Simulation summary

Li4OBrCl (space group Cmcm) by hybrid DFT (HSE06) -> density 2.674 g/cm³, mean distance to the nearest neighbour 2.136 Å, lattice constant a 5.452 Å, lattice constant b 13.27 Å, lattice constant c 5.461 Å, mean distance from Br to its 9 nearest neighbours 2.772 Å
Ti8Mo4NiRh3 (space group Pm-3m) by DFT (r2SCAN) -> density 7.913 g/cm³, mean distance to the nearest neighbour 2.683 Å, lattice constant a 6.197 Å, mean distance from Ni to its 8 nearest neighbours 2.682 Å, mean distance from Rh to its 8 nearest neighbours 2.684 Å
Sc3InZn2N2 (space group Amm2) by DFT (r2SCAN) -> density 5.386 g/cm³, mean distance to the nearest neighbour 2.348 Å, lattice constant a 4.395 Å, lattice constant b 3.312 Å, lattice constant c 17.30 Å, mean distance from Sc to its 2 nearest neighbours 2.202 Å
Sb₃AsP₁₂ (space group #160) by rev-vdW-DF2 -> density 3.929 g/cm³, mean distance to the nearest neighbour 2.410 Å, lattice constant a 7.166 Å, lattice constant c 23.15 Å, mean distance from As to its 3 nearest neighbours 2.388 Å, mean distance from Sb to its 3 nearest neighbours 2.555 Å
Cd₄AlGa₃As₄S₄ (space group #160) by hybrid DFT (HSE06) -> density 4.807 g/cm³, mean distance to the nearest neighbour 2.418 Å, lattice constant a 8.124 Å, lattice constant c 20.19 Å, mean distance from Ga to its 4 nearest neighbours 2.435 Å, mean distance from Al to its 4 nearest neighbours 2.423 Å
Ba₂SrIn₃Sn₃H₃ (space group #146) by hybrid DFT (HSE06) -> density 5.649 g/cm³, mean distance to the nearest neighbour 2.362 Å, lattice constant a 8.199 Å, lattice constant c 16.15 Å, mean distance from Ba to its 3 nearest neighbours 2.808 Å, mean distance from Sr to its 3 nearest neighbours 2.674 Å
Cs₄CuBr₃ (space group #65) by DFT-PBEsol -> density 3.709 g/cm³, mean distance to the nearest neighbour 3.597 Å, lattice constant a 10.22 Å, lattice constant b 14.40 Å, lattice constant c 5.080 Å, mean distance from Cs to its 6 nearest neighbours 3.602 Å
BaSnS₃ (space group #12) by hybrid DFT (HSE06) -> density 4.030 g/cm³, mean distance to the nearest neighbour 2.544 Å, lattice constant a 12.80 Å, lattice constant b 9.596 Å, lattice constant c 4.728 Å, β of the conventional cell 91.34 ° [experimental value: BaSnS3 (monoclinic): density = 4.14 g/cm³ (experimental)]